First-principles data

Calculations on α-O (space group #12) (initial structure: C2/c) with r2SCAN yield a magnetization M of 1.00 Bohr magnetons per atom.

Calculations on monoclinic NbVSr2O6 (space group #12) (magnetic moments reversed on every other (001) plane) with PBEsol yield a magnetization M of 0.00 Bohr magnetons per atom.